First-principles data

formula	space group	system	theory	computed band-gap energy [eV]
monoclinic Cs₂SiSe₃	C2/m, No. 12	-	HSE	3.16
monoclinic CdPtO₂(OH)₂	P2₁/c, No. 14	-	HSE	2.71
trigonal GaSi₁₈As₆	P3̄1m, No. 162	-	r²SCAN	0.00
triclinic Mg₁₁InSe₄S₈	P1, No. 1	without spin polarization	r2SCANh	1.43
cubic IrAsTe	P2₁3, No. 198	-	r2SCAN+rVV10	1.03
orthorhombic Zn₇AlOF₁₅	Pmm2, No. 25	-	an optimally tuned hybrid with spin-orbit coupling	6.69
triclinic In₂SCl₄	P1̄, No. 2	-	HSE	3.55
triclinic Ni(C₄H₆N₈)(N₃)₂	P1̄, No. 2	-	HSE	4.06
orthorhombic MgPt₃O₆	Cmmm, No. 65	-	HSE	1.33
Mg2RhSnSbO8	C2	-	HSE	3.44
tetragonal Mg₃Co₂F₁₂	P4̄2₁m, No. 113	-	r²SCAN	1.30
orthorhombic Ba₃Ge₂Si₂Se	Pnma, No. 62	-	r²SCAN	1.47
tetragonal ZnAlReO₃N	P4̄m2, No. 115	-	DD-r2SCANH with spin-orbit coupling	3.33
orthorhombic Si₃C₃H₄	Imm2, No. 44	-	HSE	3.51
tetragonal CrB₂O₆	I4̄2m, No. 121	-	HSE	2.53
Hg3(BF4)2F4	P63	-	HSE06+D3	3.74